Simulation summary

tetragonal Sc2Y2La [P4/mbm]
functional: DFT-r2SCAN
DOS(EF): 1.06 per eV per atom